DFT results

[r2SCAN] Pr₂C₂Te (space group C2/c, #15): shear modulus G = 19 GPa, elastic modulus (E) = 52 GPa